First-principles data

When tetragonal FeCo3Sn8 (P422, no. 89) is calculated with BLYP (remark: doubtful: it includes the strain energy of another functional's geometry), the ΔE_mix vs. I4/mcm FeSn2 and I4/mcm CoSn2 is 28.21 meV atom⁻¹.